Computed values

We ran HSEsol on MnYC2 (Cmcm, No. 63) (UUDD spin arrangement) and found that its calculated bandgap energy is 0.00 eV.